Computed values

crystal  symmetry  functional  volume [Å³ per atom]
Fe3CoAl4  P4/mmm, #123  r2SCAN  12.2